First-principles data

r2SCAN+rVV10 gives Ni substituting for Cu in Ti2FePt2CuAl2 in P-4m2 (1 in 4) an electronic DOS in a window of about ±0.4 eV centered on the Fermi energy of 0.492 states/eV per atom, a spin polarization near the Fermi level of 14.02 %, a total magnetic moment per cell of 6.523 μB and a largest atomic spin magnetic moment of 2.098 μB.
r2SCAN+SOC predicts that a (101̄0) slab of Pd₆Ca₂Ge₃ in P6̄2m, no. 189 (18.9-Å-thick slab) has a work function φ of 3.66 eV.
HISS gives a (0 0 1) slab of BeRbI₃ in C2/m, no. 12 (12.0-Å-thick slab) an ionisation energy of 6.78 eV.
PET-MAD-S 1.6 (machine-learned potential) predicts that a cadmium atom occupying a niobium lattice site (site 2 of 2) in monoclinic Nb₆C₅ (sublattice concentration 1/18) has an energy of substitution of 4.61 eV.
BEEF-vdW gives a (1 1 0) slab of HgEu in Pm3̄m, no. 221 (10.7-Å-thick slab) (remark: doubtful) an electronic DOS in a window of about ±0.2 eV centered on the Fermi energy of 1.016 states/eV per atom.
r2SCAN+rVV10 gives Fe4Pt5 in I4/mmm a calculated energy gap of 0.00 eV.
r2SCAN gives a (112̄0) slab of Al₆Cu₃Co in P3m1, no. 156 (6.1-Å-thick slab) a work function φ of 4.67 eV.
HSE06 gives neutral antisite indium on the chromium sublattice in CrInO₃ in R3̄, no. 148 (relative to the pure elements, supercell of 40 atoms) (remark: doubtful: it includes the strain energy of another functional's geometry) a ΔE_f of 2.08 eV.